Calculated properties

Within r2SCAN, monoclinic LaCoGa (No. 14) (remark: metallic, and in good metals electrons carry most of the heat) is found to have a K/G of 2.39, a longitudinal acoustic velocity of 3.92 km s⁻¹, a transverse speed of sound of 2.03 km s⁻¹, a mean sound velocity v<sub>m</sub> of 2.28 km s⁻¹, a T<sub>Debye</sub> of 247 K and a minimal lattice thermal conductivity (k<sub>min</sub>) of 0.59 W/(m·K).
Within r2SCAN, europium-151 Mössbauer spectra of cubic Ba<sub>2</sub>EuReO<sub>6</sub> (No. 225) is found to have a Eu Mössbauer shift δ (w.r.t. EuF<sub>3</sub>) of -4.2 mm/s and a Eu quadrupole coupling constant of 0.00 mm/s.
tetragonal Sc<sub>5</sub>IrAg<sub>4</sub> (No. 123) was studied in r2SCAN, where its L* value equals 67, its a* coordinate in CIELAB color space equals 10, its b* equals 3 and its chroma C* equals 10.
tetragonal Mn<sub>2</sub>Al<sub>3</sub> (No. 139) was studied in r2SCAN, where its enthalpy of formation equals -0.26 eV atom⁻¹. As measured, Mn2Al3 (phase not stated) has a formation enthalpy of -15.3 kcal/mol (298 K).
rhombohedral Li<sub>2</sub>Fe<sub>3</sub>VO<sub>8</sub> (No. 166) was studied in r2SCAN+U, where its enthalpy of formation equals -1.95 eV atom⁻¹.
Within r2SCAN, Ti2Sn (Cmcm) is found to have an imaginary part of the interband dielectric function at 3 eV of 14 and an imaginary part of the interband dielectric function at 5 eV of 9.9.
monoclinic RbKF<sub>6</sub> (No. 12) was studied in r2SCAN, where its hull distance equals 75 meV/atom, its E<sub>coh</sub> equals 2.35 eV atom⁻¹ and its density ρ equals 2.52 g/cm³.
Within HSE06, triclinic Co<sub>2</sub>Fe<sub>3</sub>Sn(PO<sub>4</sub>)<sub>6</sub> (No. 1) is found to have a largest sphere-integrated Fe moment magnitude of 4.04 Bohr magnetons and a largest sphere-integrated Co moment magnitude of 3.15 Bohr magnetons.
Within r2SCAN, ZrAl8C7 (R-3m) is found to have a L* value of 62, an a* coordinate in CIELAB color space of -2, a b* of 2 and a chroma C* of 3.
Rh5Zn2SiB2 (P4/mbm) was studied in r2SCAN, where its single-crystal elastic constant C11 equals 348 GPa, its single-crystal elastic constant C12 equals 197 GPa, its single-crystal elastic constant C13 equals 153 GPa, its single-crystal elastic constant C33 equals 451 GPa, its single-crystal elastic constant C44 equals 82.3 GPa and its single-crystal elastic constant C66 equals 89.0 GPa.
Within r2SCAN+rVV10, orthorhombic BaMgPd (No. 63) is found to have a Ba 5p orbital occupancy per atom of 6.0, a Ba 5p-band center vs. E<sub>F</sub> (occupied states) of -14.27 eV, a Pd 4d orbital occupancy per atom of 9.7 and a Pd 4d-band center vs. E<sub>F</sub> (occupied states) of -3.07 eV.
Within r2SCAN, tetragonal La<sub>3</sub>YGa<sub>4</sub> (No. 123) is found to have a Ga 4s orbital occupancy per atom of 1.2, a Ga 4s-band center vs. E<sub>F</sub> (occupied states) of -5.98 eV, a Ga 4p orbital occupancy per atom of 2.0 and a Ga 4p-band center vs. E<sub>F</sub> (occupied states) of -1.57 eV.
Sr9Sn3N2 (P-3m1) was studied in r2SCAN, where its Sn 5s orbital occupancy per atom equals 1.7, its Sn 5s-band center vs. E<sub>F</sub> (occupied states) equals -6.15 eV, its Sn 5p orbital occupancy per atom equals 4.3, its Sn 5p-band center vs. E<sub>F</sub> (occupied states) equals -0.67 eV, its N 2p orbital occupancy per atom equals 4.9 and its N 2p-band center vs. E<sub>F</sub> (occupied states) equals -1.54 eV.
FeZn2Ga (I4/mmm) was studied in r2SCAN, where its ω<sub>p</sub> equals 3.12 eV, its Fermi-surface rms average of v<sub>F</sub> equals 3.90 ×10⁵ m/s, its resistivity–mean free path product (ρλ) equals 22.7 ×10⁻¹⁶ Ω m², its lowest plasma frequency ω<sub>p</sub> equals 2.86 eV, its ω<sub>p</sub>,max equals 3.24 eV and its product of bulk resistivity and mean free path (ρ<sub>0λ</sub>) along the optimal axis equals 21.7 ×10⁻¹⁶ Ω m².
tetragonal Ru<sub>2</sub>HfAl (No. 123) was studied in r2SCAN, where its absorption cross section per unit volume of a small sphere in water from 400 to 700 nm equals 9.5 μm²/μm³ and its absorption cross section per unit volume of a small sphere in water from 700 to 1350 nm equals 9.9 μm²/μm³.
Within r2SCAN, monoclinic Nb<sub>3</sub>Ni<sub>4</sub>As<sub>4</sub> (No. 6) is found to have an As 4p orbital occupancy per atom of 3.7 and an As 4p-band center vs. E<sub>F</sub> (occupied states) of -4.73 eV.